DFT results

Crystal & Space group & Functional & Result \\
\hline
Y3ZrN4 (01-15) surface & R-3m, No. 166 & r2SCAN meta-GGA & surface energy σ 1.61 J/m2 \\
NaSr3RuO6 & R-3c, No. 167 & HSE06 hybrid DFT & double refraction at 193 nm calculated from HSE06 hybrid-functional bands 0.081; refractive index n at 193 nm from the HSE06 band structure 2.32 \\
Ir (110) surface & - & r2SCAN meta-GGA & surface energy σ 3.10 J/m2 \\
ordered Hf0.25Zr0.75C & Pm-3m, No. 221 & r2SCAN meta-GGA & current spin polarization P (majority minus minority) 0.00 %; lowest intraband plasma frequency over all polarization directions 2.91 eV; ω_p (maximum over directions) 2.91 eV; ρλ product 36.7 10⁻¹⁶ Ω m²; resistivity × electron MFP, best axis 36.7 10⁻¹⁶ Ω m²; highest ρλ among the transport axes 36.7 10⁻¹⁶ Ω m² \\